Calculated properties

[r2SCAN on r2SCAN+rVV10 geometries] clean Si-Co-Si trilayer-terminated CoSi2(111), C atom (bonded to 3 H and In; one of 3 alike) of intact adsorbed InMe3, surface concentration Γ = 0.91 nm⁻² (remark: at best metastable, as a reacted form is lower): Bader charge of C (ground state) = -0.36 e, Bader charge of C (with the core hole, counting its charge) = -1.21 e, adsorbate's gain of Bader electrons with the core hole (which overstates the charge transfer) = 0.46, range of the initial-state C 1s shifts over the like atoms (highest less lowest) = 0.07 eV
[r2SCAN+rVV10//rev-vdW-DF2] reaction Ir(Me-amd)(CO)2* → Ir(Me-amd)(CO)* + CO* on Ir(111) precovered with 5.6 NH per nm², 1.61 nm² cell, Me-amd: N,N'-dimethylacetamidinate (remark: the same calculation in rev-vdW-DF2 missed its lab check on clean surfaces' barriers; the layer has a lower arrangement that the search missed; the saddle has no imaginary mode on a rigid slab; the layer rearranges into a higher form than its reference, and a lower one may exist; the search may have missed a lower arrangement of the layer): activation barrier from the adsorbed reactant = 0.44 eV, energy of the transition state relative to the gas-phase reactant = -2.69 eV, energy of the transition state less that on the clean surface, both relative to the gas = 1.31 eV
[HISS] interstitial H in amorphous In-Sn-Zn-O with an In:Sn:Zn atomic ratio of 4:1:1, simulation cell of 150 atoms, sample ID 3, Fermi level at the conduction band bottom, energies vs. ½H2 (remark: a learned potential made the glass; not checked against measurements; includes a lasting rearrangement of the glass): formation energy at the most stable site (charge -1, as a hydroxyl beside two trapped electrons) = 0.01 eV
[ωB97M-V/SMD//B3LYP-D4 with 12 explicit outer waters and a learned potential's vibrations] the aqueous conversion of [La(C3H3O4)(H2O)8]²⁺ (capped square antiprismatic, singlet, ligand bound by 1 carboxyl O, protonated at carboxyl O) to [La(C3H3O4)(H2O)7]²⁺ (dodecahedral, singlet, ligand bound by 1 carboxyl O, protonated at carboxyl O), balanced by liquid water; ligand, in any protonation state: malonate (remark: not checked against measurements; unsure by about 10 kJ/mol): standard Gibbs energy change at 25 °C = 6.0 kJ/mol